Computed values

We ran r2SCAN on ordered PdSe0.875S0.125 (P1) (4.5 GPa) and found that its lattice parameter a is 6.634 Å, its lattice parameter b is 6.682 Å, its cell length c is 6.845 Å, its crystal density is 7.860 g/cm^3, its mean NN distance is 2.392 Å and its shortest Pd–neighbor distance in the first coordination shell is 2.322 Å.
We ran r2SCAN on Ni2Pt3 (P-1) (nonmagnetic calculation) and found that its lattice parameter a is 4.621 Å, its lattice parameter b is 4.649 Å, its cell length c is 7.010 Å, its crystal density is 17.30 g/cm^3 and its mean NN distance is 2.566 Å.